Calculations on Re₄Si₇ (space group P4̄c2) with HSE06 yield a calculated electronic band gap of 1.12 eV. When ReSi1.75 (alloy) is measured, the band gap is 0.16 eV (single crystal, from high-temperature intrinsic region, resistivity vs temperature).